Simulation summary

When the gas-phase dissociative electron attachment e⁻ + SiEtF → SiEt + F⁻ is calculated with ωB97M-V//ωB97X-D3(BJ) (remark: not checked against measurements), the thermochemical threshold E_th(0 K) is 3.04 eV.
When the initial uptake of tricarbonyl(trimethylenemethane)ruthenium after the inhibitor (dimethylamino)trimethylsilane (100 Pa; a full layer wherever it stays) on TiSi2(001) (C54, bare) vs. SiO2 (amorphous, 4.1 OH/nm²) (partial pressure of the precursor: 10 Pa) is calculated with transition-state theory on optB88-vdW//r2SCAN+rVV10 (no better than guessing on published processes) (remark: r2SCAN+rVV10 missed its lab check on sticking probabilities; first steps on ideal surfaces, not a film's selectivity; one patch of a glass that a learned potential made; the limits are for a further step that takes 1 s or no time; the reference surface relaxed to a lower form; the slab has a lower form; this approach missed its lab check on selectivity; uptake on SiO2 is rough; uptake on TiSi2(001) is rough), the lower limit of the base-10 logarithm of the rate of uptake on TiSi2(001) relative to that on SiO2 at 150 °C is 24.0, the lower limit of the base-10 logarithm of the rate of uptake on TiSi2(001) relative to that on SiO2 at 250 °C is 16.8, the upper limit of log10 of the uptake rate on TiSi2(001) over that on SiO2 at 150 °C is 36.4 and the upper limit of log10 of the uptake rate on TiSi2(001) over that on SiO2 at 250 °C is 31.6.
When the reaction [C4H9S]* + Ru(EtCp)2 → EtCp* + [C4H9S]Ru(EtCp) (Ru(EtCp)2 = bis(ethylcyclopentadienyl)ruthenium) at a full inhibitor layer of butanethiol (bound by BuSH + OH* → C4H9S* + H2O; 5.6 per nm²) on Cu2O(100) surface bearing 5.6 bridging OH groups per nm², representing the native oxide of copper (1.43 nm² supercell, gas pressure 10 Pa) is calculated with transition-state theory on optB88-vdW//r2SCAN+rVV10 (remark: not checked against measurements; a surface atom is drawn up, over an unknown barrier; an inhibitor lifts off the surface, over an unknown barrier; crowded by its periodic images; from a constrained structure, not a true saddle; with estimated vibrations), the Arrhenius activation energy for reaction from the adsorbed state (250 °C) is 6.10 eV and the log10 k_fwd (k_fwd in s⁻¹, adsorbed reactant) at 250 °C is -44.7.
When an O atom (bonded to 1 In, 1 Ga and 1 Zn; to 2 In, 1 Ga and 1 Zn without the defect; 3.52 Å from the defect) at interstitial H (charge -1; as a hydroxyl; nearest metals Ga at 2.3 Å, In at 2.6 Å, Zn at 3.0 Å, Ga at 3.1 Å and In at 3.1 Å) in a-InGaZnO4 at a low density of 4.75 g/cm³ is calculated with LAK on r2SCAN geometries (remark: such values missed their lab check; a learned potential made the glass; metals trap two of the electrons, and in HSE06 such forms are almost never as stable as charge +1), the C_Q (e²qQ/h) of ¹⁷O is 4.57 MHz.
We ran HSE06 on r2SCAN geometries on an O atom (bonded to 3 Ga; 3.01 Å from the defect) (the higher in coupling of 2 such) at an O vacancy holding two H (charge 0; as two H on metals; the missing O was bonded to 3 Ga; nearest metals Ga at 1.8 Å, Ga at 1.8 Å, Ga at 2.5 Å, Ga at 3.1 Å and Ga at 3.5 Å) in glassy Ga2O3 (remark: such values missed their lab check; a learned potential made the glass) and found that its C_Q (e²qQ/h) of ¹⁷O is 6.39 MHz.
We ran B3LYP-D4/C-PCM with no outer waters on [SbF(OH)4]²⁻(aq) (distorted square-pyramidal geometry, singlet state) and found that its r(O–H) for the most positive H is 0.972 Å, its zero-point vibrational energy is 130.0 kJ mol⁻¹ and its CN of Sb is 5.
When GaN (wurtzite), Sr content 4.17% and Zr content 4.17% of cation sites (0 GPa, Ga44Sr2Zr2N48 quasirandom supercell, single configuration, one polar domain) is calculated with HSE06 hybrid DFT (remark: not checked against measurements), the piezoelectric coefficient e33 is 0.96 C/m2, the piezoelectric coefficient e31 is -0.42 C/m2, the piezoelectric coefficient e15 is -0.30 C/m2 and the e31,f is -0.71 C/m2.
When La,W-codoped polar orthorhombic ZrO2 (Pca2₁) with 6.25% La and 3.12% W on the cation sites (0 GPa, Zr29La2WO64 quasirandom supercell, single configuration) is calculated with r2SCAN+rVV10, the effective CN of O is 3.3 and the average first-shell bond length of O is 2.140 Å.
When gaseous ZrF(NMe2)2 (name: bis(dimethylamido)fluorozirconium) is calculated with ωB97M-V//ωB97X-D3(BJ), the Zr 4d contribution to the orbital from which the electron is removed in vertical ionisation is 64 %, the Zr 5s contribution to the orbital from which the electron is removed in vertical ionisation is 32 % and the RMS radius of the vertically ionized orbital is 1.7 Å.
We ran r2SCAN+rVV10 on columnar-ordered Sc-substituted wurtzite GaN (Sc on 41.7% of cation sites, filled columns parallel to the c axis) (unstressed, Ga28Sc20N48 simulation cell, collective (uniform) polarization switching through a layered hexagonal intermediate structure) (remark: this method missed its lab check; real films switch at far lower fields) and found that its forward intrinsic coercive field (maximum-slope estimate from the switching path) is 16.9 MV/cm and its intrinsic E_c from the steepest slope of the path (backward) is 16.9 MV/cm.
We ran PBEsol + Boltzmann transport on B2 PdCu (remark: the same calculation in r2SCAN missed its lab check) and found that its electron mean free path λ at 295 K, from the ρλ product and the phonon-limited resistivity is 19.5 nm and its current-weighted average mean free path of electrons at 295 K is 26.8 nm.
We ran rev-vdW-DF2 on the reaction Mo(PhEt)2* → Mo(cyclo[C(CHCH3)CHCHCHCHCH])(PhEt)* + H* on Mo(110) precovered with 4.6 NH per nm² (1.75 nm² cell, PhEt: ethylbenzene) and found that its d(C–H) at the transition state for the bond being cleaved is 1.45 Å, its ν_imag of the transition state (magnitude, slab frozen) is 875 1/cm, its total net Bader charge of the adsorbed species in the TS geometry is -0.99 e and its zero-point vibrational energy correction to the forward reaction barrier is -0.15 eV.